Simulation summary

DFT (PBEsol) gives a (10-11) slab of intermetallic Co$_{2}$Pd$_{3}$ in #166 (9.2 Å slab) a net magnetic moment μ of 0.92 μ_B/atom. HSE06 hybrid DFT gives a (110) slab of intermetallic MgMnAu$_{2}$ in #123 (4.5 Å slab) a net magnetic moment μ of 1.18 μ_B/atom. r2SCAN meta-GGA predicts that Cs4RhO4 in C2/m has a net magnetic moment μ of 0.33 μ_B/atom. r2SCAN meta-GGA predicts that the strontium iron gold oxide Sr$_{2}$FeAuO$_{6}$ in #148 (remark: not the ground state) has a net magnetic moment μ of 0.50 μ_B/atom.